Calculations on an Al interstitial in c-BP (+2 charge state with 1 unpaired e⁻) with HSE (remark: from a small supercell, whose images affect the defect strongly; the force constants are rough) yield a stretching force constant between Al and B (the 4 nearest B) of 8.9 eV/Å² and a stretching force constant between Al and P (the 6 nearest P) of 6.7 eV/Å².